Calculated properties

compound	symmetry	method	result
AgSbSBr2	Cmcm, orthorhombic	r2SCAN+rVV10 shifted to the HSE06 gap	RI at 589 nm (along a) 3.11; refractive index for 589 nm light polarised parallel to the b-axis 2.97; index of refraction for c-polarized light (589 nm) 3.10
Mg2FeTeO6	P1	r2SCAN+U shifted to the HSE06 gap	n (λ = 589 nm, E at 44° to a) 1.94; refractive index at 589 nm in a direction 46° from the b axis 1.97; principal index of refraction at λ = 589 nm with vibration direction 48° from c 2.01
BiMn3(BO3)4	C2, monoclinic	r2SCAN+U shifted to the HSE06 gap	n(589 nm, E ⊥ ab) 1.88; n (λ = 589 nm, E at 3° to a) 2.15; refractive index at 589 nm in a direction 3° from the b axis 2.19
C13H8BrNOS	P2_1, monoclinic	r2SCAN+rVV10 shifted to the HSE06 gap	refractive index for 589 nm light polarised parallel to the b-axis 1.74; principal index of refraction at λ = 589 nm with vibration direction 26° from c 1.99; n (λ = 589 nm, E at 31° to a) 2.29